First-principles data

At the HISS level, N on O's site in amorphous InGaZnO4 (cooled at 270 K/ps) (at an O site originally bonded to Zn at 1.93 Å, In at 2.06 Å, In at 2.13 Å) (remark: a learned potential made the glass; not checked against measurements, and a related check on crystals missed; one site in one model; includes a lasting rearrangement of the glass) shows an E_CBM - E(+/-) of 0.76 eV and an E(+/-) - E_VBM of 2.61 eV.

At the RPBE//rev-vdW-DF2 level, CCHCHCCCH2CH2CO* dissociation into CH2CH2CCCHCHC* and CO* on Ir(211) (remark: not checked against measurements) shows a ΔE_rxn (species adsorbed separately) of -0.37 eV.

At the PBEsol ΔSCF on HSE06 geometries level, an N atom (bonded to 3 Si at 1.73 to 1.86 Å; 3.0 Å from the defect's centre; 3.9 Å into the amorphous Si3N4 from the interface at the N face (000-1) of Al0.25Ga0.75N) at an N vacancy (charge +3; 1.8 Å into the amorphous Si3N4 from the interface at the N face (000-1) of Al0.25Ga0.75N) in a stack of Si3N4 on the polar faces of Al0.25Ga0.75N (remark: atoms' shifts narrowly missed their lab check; one small model of the interface) shows a defect-induced shift in the N 1s binding energy of the same atom of 1.26 eV, an initial-state N 1s binding energy shift relative to the same atom in the defect-free structure of 1.20 eV and a final-state contribution to the N 1s core-level shift relative to the same atom without the defect of 0.06 eV.

At the harmonic transition-state theory on RPBE//rev-vdW-DF2 level, the reaction Ta(N(CH3)2)4(NH)* → Ta(N(CH3)2)4N* + H* on N-terminated ε-TaN(10-11) shows a log10(k_f/s⁻¹) at 200 °C of 6.2, a log10(k_f/s⁻¹) at 300 °C of 7.3, a log10(k_f/s⁻¹) at 400 °C of 8.1 and a log10 of the site-normalized backward rate constant in s⁻¹ at unit coverages, 300 °C of -1.1.

At the LAK on r²SCAN geometries level, a Zn atom (bonded to 4 O; 2.87 Å from the defect) at interstitial H (charge -1; as H on metal; nearest metals Zn at 1.6 Å, Zn at 1.9 Å, In at 2.7 Å, Zn at 2.9 Å and Zn at 2.9 Å) in a-InZnO (In:Zn = 1:3) (remark: such values missed their lab check; a learned potential made the glass; usually not the lowest form at this charge; includes a lasting rearrangement of the glass) shows a ⁶⁷Zn quadrupole coupling constant (C_Q) of 19.2 MHz.

According to rev-vdW-DF2//r²SCAN+rVV10, the reaction [C4H9S]* + MoCp2H2 → H* + [C4H9S]MoH(C5H5)2* (MoCp2H2 = bis(cyclopentadienyl)dihydridomolybdenum) at a full inhibitor layer of butanethiol (bound by BuSH → C4H9S* + ½ H2; 5.9 per nm²), less one molecule per cell, on clean Mo(110) (1.54 nm² cell) (remark: not checked against measurements; the top may be a constrained point on the way into the layer) has a ΔE_TS (vs. separated reactants) of 0.59 eV.

According to transition-state theory on HSE06-D3(BJ)//r²SCAN+rVV10, the etch step (*Si)2(*SiCl)SiCl + HCl(g) → (*Si)2SiCl2 + *SiHCl (HCl breaking the Si-Si dimer bond; biaxially strained by -2%) on chlorine-passivated Si(100)-2×1 surface with one chlorine atom on each dimer atom (1.14 nm² cell) (remark: r2SCAN+rVV10 missed its lab check on barriers) has a log10(r/s⁻¹) for barrier crossing per vacant site from the gas at 1 Torr and 25 °C of -27.4, a log10(r/s⁻¹) for barrier crossing per vacant site from the gas at 1 Torr and 250 °C of -14.6, a log10(r/s⁻¹) for barrier crossing per vacant site from the gas at 1 Torr and 600 °C of -7.7, a decadic logarithm of the barrier-crossing rate constant in s⁻¹ from the adsorbed state at 25 °C of -21.7 and a decadic logarithm of the barrier-crossing rate constant in s⁻¹ from the adsorbed state at 250 °C of -7.9.

According to PBEsol, an oxygen interstitial in Al3Y (P6_3/mmc) (remark: not checked against measurements) has a relative formation energy of O (most stable site = 0) under extreme Al-rich conditions, at which a native defect forms at no energy cost of 0.00 eV, a relative formation energy of O (most stable site = 0) under extreme Y-rich conditions, at which a native defect forms at no energy cost of 0.00 eV and an E_f − E_f,min for O sites at mid-range chemical potentials of 0.00 eV.

According to r2SCAN, NiAs-type IrSn (remark: not checked against measurements) has a ballistic-limit conductance per cross-sectional area, current crossing the (0001) plane of 0.608 ×10¹⁵ S/m², a ballistic-limit conductance per cross-sectional area, current crossing the (10-10) plane of 0.730 ×10¹⁵ S/m², a ballistic-limit conductance per cross-sectional area, current crossing the (11-20) plane of 0.717 ×10¹⁵ S/m², a ballistic-limit conductance per cross-sectional area, current crossing the (10-11) plane of 0.686 ×10¹⁵ S/m² and an orientation-averaged ballistic conductance per unit area of 0.673 ×10¹⁵ S/m².

At the HSE06-D3(BJ)//r²SCAN+rVV10 level, MoO2Cl2 adsorbed on a full inhibitor layer of 1,2,4-triazole (bound by triazole + NH2* → C2H2N3* + NH3; 3.4 per nm²) on amorphous Si3N4 with 4.3 NH2 and 4.3 NH per nm² (1.16 nm² cell) (remark: not checked against measurements; one patch of a glass that a learned potential made; the slab has a lower form) shows an energy of molecular adsorption, with negative values meaning bound of -1.33 eV.

At the r2SCAN level, the interstitial-interstitial C–N complex in Cu (Fm-3m) (108-site supercell, 3.75 Å apart, sharing 1 host neighbour, C beside 6 Cu, N beside 6 Cu) shows a V_rel(pair) − ΣV_rel(isolated defects) of 0.2 Å^3, a greatest distance moved by a host atom of 0.20 angstrom, a QTAIM atomic charge q(C) of -0.94 e, a shortest carbon-copper distance of 1.87 angstrom, a QTAIM atomic charge q(N) of -1.22 e and a shortest nitrogen-copper distance of 1.88 angstrom.

According to PBEsol ΔSCF on r²SCAN+rVV10 geometries, a surface N atom (bonded to 3 Al, and to Mg of the adsorbate; 0.1 Å above the adsorbate-free surface's top heavy atom; one of 2 alike) beside intact adsorbed MgCp2 on bare AlN(10-10) (coverage 1.08 per nm²) (remark: its lab check passed, but had no case like this; partly dissociated, with a bond stretched by over 18%) has a N 1s binding energy (referenced to the vacuum level of the adsorbate-free surface, calibrated to one measured line) of 401.06 eV and a binding energy offset of the nitrogen 1s photoemission peak from the substrate's own peak of -0.30 eV.

According to transition-state theory on optB88-vdW//r²SCAN+rVV10, the reaction O-H* + MoCl5 → O-MoCl4* + HCl at a full inhibitor layer of acetic acid (bound by AcOH + OH* → C2H3O2* + H2O; 4.5 per nm²), less one molecule per cell, on hydroxylated m-ZrO2(-111), bridging OH coverage 4.5 nm⁻² (1.33 nm² cell, gas at 10 Pa) (remark: not checked against measurements; an unconfirmed saddle; with estimated vibrations) has a k_B T² d ln k/dT for the reaction from the adsorbed state at 400 °C of 0.73 eV, a common logarithm of the forward reaction rate coefficient (per second, from the adsorbed state) at 400 °C of 8.1, a log k_b (base 10, backward reaction, s⁻¹) at 400 °C of 5.5 and a decadic logarithm of the reaction probability per incident molecule at 400 °C of -2.2.

According to r²SCAN-D4//ωB97X-D3(BJ), ion-pair dissociation of gaseous WI into W⁺ and I⁻ by electron impact (remark: not checked against measurements; includes a large, rough spin-orbit shift) has an E_th (thermochemical, 0 K) of 7.82 eV.

According to transition-state theory on optB88-vdW//r²SCAN+rVV10, the reaction Hf(NMe2)4 → C8H23HfN4* + H* (by C-H scission; Hf(NMe2)4 = tetrakis(dimethylamido)hafnium) at a full inhibitor layer of acetic acid (bound by AcOH → C2H3O2* + H*; 3.2 per nm²), less one molecule per cell, on bare (001) face of TiSi2 in the C54 structure (Strukturbericht notation) (1.57 nm² cell, gas at 10 Pa) (remark: not checked against measurements; the slab has a lower form; with estimated vibrations) has a k_B T² d ln k/dT for the reaction from the adsorbed state at 250 °C of 1.18 eV, a common logarithm of the forward reaction rate coefficient (per second, from the adsorbed state) at 250 °C of 1.7, a log k_b (base 10, backward reaction, s⁻¹) at 250 °C of 9.8 and a decadic logarithm of the reaction probability per incident molecule at 250 °C of -5.8.

At the a collision-limit estimate on CCSD(T)//PBE0-D3(BJ) level, the gas-phase reaction SBr2 → SBr + Br (remark: not checked against measurements) shows a log10 of the upper limit to the high-pressure-limit rate constant (s⁻¹) at 200 °C of -5.9, a log10 of the upper limit to the high-pressure-limit rate constant (s⁻¹) at 300 °C of -2.1 and a log10 of the upper limit to the high-pressure-limit rate constant (s⁻¹) at 400 °C of 0.6.

According to r²SCAN on r²SCAN+rVV10 geometries, a surface O atom (bonded to 3 Ru, and to Si of the adsorbate; 0.1 Å above the adsorbate-free surface's top heavy atom) beside intact adsorbed SiH2I2 on Ru(0001)-(2×2) with 0.25 ML of O in hcp sites (coverage 0.99 per nm²) (remark: at best metastable, as a reacted form is lower) has a Bader charge on O in the ground state of -1.23 e and a net Bader charge of the core-ionized oxygen atom, core-hole charge included of -0.85 e.

According to transition-state theory on rev-vdW-DF2//r²SCAN+rVV10, the reaction O-H* + Hf(NEtMe)4 → O-Hf(NEtMe)3* + HNEtMe (Hf(NEtMe)4 = tetrakis(ethylmethylamido)hafnium) at a full inhibitor layer of butanethiol (bound by BuSH + OH* → C4H9S* + H2O; 3.3 per nm²), less one molecule per cell, on amorphous HfO2 with 6.7 OH per 100 Å² of surface (1.19 nm² cell, gas at 10 Pa) (remark: not checked against measurements; one patch of a glass that a learned potential made; with estimated vibrations) has a base-10 logarithm of the per-site net rate in s⁻¹ at 150 °C, assuming no competing reactions of 3.0, a base-10 logarithm of the per-site net rate in s⁻¹ at 250 °C, assuming no competing reactions of 1.4 and a base-10 logarithm of the per-site net rate in s⁻¹ at 350 °C, assuming no competing reactions of 0.3.

At the LDA level, wurtzite-type AlN containing 4.17 at.% substitutional arsenic on an anion basis (stress-free, Al48N46As2 cell) shows a longitudinal sound velocity v_33^D of 10.68 km/s.

According to DLPNO-CCSD(T)/CBS//B3LYP-D4 plus ωB97M-V/SMD solvation, the aqueous cleavage of the Ge-O bond of GeH3-OH by HCl (3 further explicit waters, etchant at 1 mol/L, its parts already together, an alternative to the lowest path found, direct path with no adduct) (remark: this method missed its lab check) has an activation free energy at 25 °C (largest rise from the reactants or any earlier minimum) of 48.2 kJ mol⁻¹.

According to r²SCAN + dilute-defect thermodynamics, the aluminum vacancy in CuAl (C2/m) (the 4i Al site whose nearest neighbor is Cu at 2.50 Å, cell with β = 125°) (remark: not checked against measurements) has a low-T effective defect formation energy, E_f^eff, for the on-stoichiometry crystal of 1.66 eV.

At the r²SCAN with HSE06 band edges level, an antimony-for-copper substitution in cuprite Cu2O (remark: spin-orbit coupling matters here, and is left out; a charge may not be stable) shows an E(0/-) - E_VBM of 1.75 eV, an E_CBM - E(0/-) of 0.28 eV, an E(-/2-) - E_VBM of 1.93 eV and an E_CBM - E(-/2-) of 0.11 eV.

At the HSE06 level, monoclinic (P21/c) HfO2 with Ni on 3.12% of the cation sites and compensating vacancies on 1.56% of the O sites (stress-free, one quasi-random Hf31NiO63 cell) (remark: not checked against measurements) shows a pseudocubic lattice parameter, shortest axis of 5.127 angstrom, a pseudocubic lattice parameter b_pc, with a_pc ≤ b_pc ≤ c_pc of 5.165 angstrom and a pseudocubic long-axis length of 5.301 angstrom.

At the TASK on r²SCAN geometries level, As-doped Si3Ge (P-4m2, 6.25% of Ge sites substituted, 7.5×10²⁰ cm⁻³) (ordered alloy, periodic array of neutral dopants, at the undoped r2SCAN lattice, no spin-orbit coupling) (remark: not checked against measurements; the sampled k-points may miss some valleys) shows a Fermi energy measured from the bottom of the conduction band in the dopant-free host with as many added electrons and a uniform neutralizing background of 0.466 eV.